1. Li$_{2}$AgP (space group No. 194), (0001) surface plane, 15.3 Å film: PBE average DOS within approximately ±0.2 eV of the Fermi level 0.070 states/eV per atom